Compound; Case; Method; Remark; Result
zinc-blende GaAs; Ca_Ga center, net charge -1 e; r2SCAN; "such values missed their lab check, which had only other elements; one k-point can split like atoms by about 0.3 eV"; mean initial-state Ga 2p binding energy shift of 11 atoms at 4.1 Å from the defect centre, relative to the pristine crystal -0.30 eV
wurtzite GaN; F_N–Zn_Ga pair, net charge +1 e; r2SCAN; such values missed their lab check, which had only other elements; "mean initial-state Ga 2p binding energy shift of 3 atoms at 2.7 Å from the defect centre, relative to the pristine crystal 1.16 eV; mean initial-state Ga 2p binding energy shift of 2 atoms at 3.8 Å from the defect centre, relative to the pristine crystal 0.15 eV; mean initial-state Ga 2p binding energy shift of 2 atoms at 4.0 Å from the defect centre, relative to the pristine crystal 0.17 eV"